Computed values

Calculations on SnGe3Te4 (Pmmm) with rSCAN yield a 589 nm reflectivity of 75.04 %, a n at 589 nm of 3.231, an imaginary part of the refractive index at 589 nm of 5.821, a n at 193 nm of 1.660 and an imaginary part of the refractive index at 193 nm of 1.459. With r2SCAN meta-GGA, we obtain for ordered Al<sub>0.2</sub>Sc<sub>0.8</sub>N (I4/m) a c<sub>13</sub> of 121.0 GPa, a c<sub>33</sub> of 400.0 GPa, a c<sub>44</sub> of 184.8 GPa, a ν (Hill average) of 0.200, a longitudinal wave velocity of the polycrystalline aggregate of 10.17 km s⁻¹ and a transverse elastic wave velocity in the polycrystal of 6.227 km s⁻¹. With DFT (PBEsol), we obtain for Br1 Ca4 Cl1 H6 (C2/m) a direction-averaged hole mass m<sub>h</sub> (harmonic mean) of 0.204 m_0. Calculations on C<sub>10</sub>H<sub>14</sub>O<sub>4</sub>Pt (P-1) with DFT-LDA (remark: doubtful) yield a direction-averaged hole mass m<sub>h</sub> (harmonic mean) of 2.445 m_0. Calculations on MoAu4 (C2/m) (on the lattice of CrAu4) with DFT (PBEsol) yield a N(E) within ~0.4 eV of E<sub>F</sub> of 0.837 states/eV per atom and a highest spin magnetic moment among all atomic sites of 1.317 Bohr magnetons. Calculations on In2PbZrO6 (R3) with SevenNet-l3i5+D3(BJ) (machine-learned potential) (remark: without LO-TO splitting) yield a highest-frequency Γ mode without LO–TO splitting of 589 cm^-1. With optPBE-vdW, we obtain for Sr6AsP2At3 (C2/c) a direction-averaged hole mass m<sub>h</sub> (harmonic mean) of 0.609 m_0. With r2SCAN meta-GGA, we obtain for MgMoN2 (P63/mmc) (+1% uniaxial strain along [11-20]) a direction-averaged hole mass m<sub>h</sub> (harmonic mean) of 0.410 m_0, an E<sub>strained</sub> − E<sub>unstrained</sub> of 1.462 meV atom⁻¹ and a uniaxial stress (+ tensile, − compressive) of 5.052 GPa. With SevenNet-0+D3(BJ) (machine-learned potential), we obtain for nitrosyl fluoride (P2<sub>1</sub>2<sub>1</sub>2<sub>1</sub>) (remark: doubtful: it relaxed to a cell whose proportions differ from the given one's by over 8%) a volume of 16.3 A^3/atom. With DFT (PBEsol), we obtain for Al4BN4As (R3m) (at 1 GPa) a volume of 11.4 A^3/atom. With r2SCAN+rVV10, we obtain for ordered W<sub>0.5</sub>Mo<sub>0.5</sub>S<sub>0.25</sub>Se<sub>1.75</sub> (P3m1) (+1% biaxial strain in the (0001) plane) a volume of 20.7 A^3/atom. Calculations on pentacopper silicide (C2/m) with DFT (PBEsol) yield a N(E) within ~0.2 eV of E<sub>F</sub> of 0.293 states/eV per atom.